DFT results

## amorphous form of HfOF2, ligand transfer F* + SiCl2(CH3)2 → Cl* + SiFCl(CH3)2, which hands Cl to a top Hf atom (originally bonded to 6 F), 1.39 nm² slab cell
r2SCAN+rVV10 results
remark: one site of one small amorphous model
Cl-Hf separation at the saddle point (bond formed in the reaction): 2.46 Å
Si-F separation at the saddle point (bond formed in the reaction): 1.88 Å
Si-Cl separation at the saddle point (bond broken in the reaction): 2.59 Å
F-Hf separation at the saddle point (bond broken in the reaction): 2.08 Å
lower bound on the imaginary frequency of the transition state: 127 cm⁻¹